{"formula": "InGa5AlP7", "sg": "#160", "xc": "DFT (PBEsol)", "G_Hill [GPa]": 47.37, "Young's modulus (Voigt–Reuss–Hill average) [GPa]": 119.1, "C11 [GPa]": 152.6, "C12 [GPa]": 49.51, "C13 [GPa]": 41.04}
{"formula": "TiNbCoSi2", "sg": "#119", "case": "7.5 GPa", "xc": "r2SCAN meta-GGA", "remark": "without LO-TO splitting", "ω_max(Γ) [cm-1]": 587}
{"formula": "CaZnLaAg", "sg": "#99", "xc": "r2SCAN meta-GGA", "remark": "doubtful", "average v_F [10⁵ m/s]": 3.335}
{"formula": "K3Ag2AuF6", "sg": "#12", "xc": "r2SCAN meta-GGA", "remark": "without LO-TO splitting", "ω_max(Γ) [cm-1]": 523}
{"formula": "L12 TiPt3", "sg": "Pm-3m", "case": "+1% uniaxial strain along [111]", "xc": "r2SCAN meta-GGA", "lowest zone-center optical phonon frequency (negative if imaginary) [cm-1]": 94.41}
{"formula": "Zn4SeS2Te", "sg": "Cm", "case": "+1.2% uniaxial strain along [100]", "xc": "PET-OMat-S (machine-learned potential)", "E_strained − E_unstrained [meV atom⁻¹]": 0.694, "axial stress under uniaxial loading (tensile positive) [GPa]": 0.822}
{"formula": "In2SSe2", "sg": "#109", "xc": "r2SCAN meta-GGA", "conduction-band effective mass [m0]": 0.24}
{"formula": "La2Ga2O2Se3S", "sg": "#26", "xc": "r2SCAN meta-GGA", "⟨d_NN⟩ for Se [Å]": 2.353}